First-principles data

Within r2SCAN, the (100) monoclinic Au-Zn-Sn compound Au$_{8}$Zn$_{2}$Sn surface [C2/m, No. 12] (thickness t = 7.1 Å) (remark: doubtful) is found to have a work function Φ of 4.91 eV.
Within PBEsol, the (110) tetragonal Y-Sc-In compound Y$_{3}$ScIn$_{4}$ surface [P4/mmm, No. 123] (thickness t = 7.7 Å) is found to have a work function Φ of 3.80 eV.
the (0001) hexagonal Fe-Al compound Fe$_{3}$Al surface [P6$_{3}$/mmc, No. 194] (thickness t = 10.3 Å) was studied in HSE06, where its work function Φ equals 4.64 eV.
Within MS-PBEl, the (111) surface of Mg6Ga2N [Fm-3m] (5.0 Å film) (remark: doubtful) is found to have a work function Φ of 3.87 eV.
Within HSE06, a (110)-cut slab of Ti-Mo-Mn compound Ti$_{2}$MoMn$_{3}$ (about 8 Å thick, with cobalt in place of the outermost manganese) is found to have a work function Φ of 4.49 eV.
the (110) tetragonal Ru-Pt-Pd compound RuPt$_{4}$Pd surface [P4/mmm, No. 123] (thickness t = 3.9 Å) was studied in PBEsol, where its work function Φ equals 5.66 eV.
Within r2SCAN, the (100) orthorhombic ordered HfTa$_{0.5}$Nb$_{0.5}$Ge surface [Immm, No. 71] (thickness t = 5.7 Å) is found to have a work function Φ of 4.06 eV.
Within r2SCAN, the (100) surface plane of monoclinic rhodium silver fluoride (RhAg$_{2}$F$_{8}$) [C2/m, No. 12] (thickness t = 9.6 Å) (remark: doubtful) is found to have a work function Φ of 7.43 eV.
Within r2SCAN, a (010)-cut slab of Ta-W-Mo compound TaW$_{2}$Mo (thickness ≈ 11 Å, indices referred to the ordered cell, Ru substituted for the outermost Mo) is found to have a work function Φ of 4.62 eV.
Within r2SCAN, a (100)-cut slab of Pd-Au-Bi compound Pd$_{2}$Au$_{2}$Bi (thickness ≈ 14 Å, indices referred to the ordered cell, Pt substituted for the outermost Au) (remark: doubtful: the cells may differ in a second way, such as a distortion that only some of them made, so their differences needn't come from the stated change) is found to have a work function Φ of 4.39 eV.
Within HSE06, the (001) surface of rock-salt YSb [Fm-3m] (18.4 Å film) is found to have a work function Φ of 4.15 eV.
the (001) orthorhombic Au-Ag compound AuAg surface [Imma, No. 74] (thickness t = 14.2 Å) was studied in r2SCAN, where its work function Φ equals 4.69 eV.
Within vdW-DF, the (110) orthorhombic Ca-Ni-Ga compound CaNiGa$_{2}$ surface [Cmcm, No. 63] (thickness t = 7.4 Å) is found to have a work function Φ of 3.69 eV.
Within HISS, the (110) surface plane of tetragonal indium gold antimonide (InAu$_{2}$Sb) [P4/mmm, No. 123] (thickness t = 11.2 Å) (remark: doubtful) is found to have a work function Φ of 4.48 eV.
Within PBEsol, the (110) surface plane of orthorhombic titanium selenide (TiSe) [Pnma, No. 62] (thickness t = 7.5 Å) is found to have a work function Φ of 3.88 eV.
Within HSE06, the (110) tetragonal Ca-Sc-Pd compound Ca$_{2}$ScPd$_{3}$ surface [P4/mmm, No. 123] (thickness t = 9.5 Å) is found to have a work function Φ of 3.11 eV.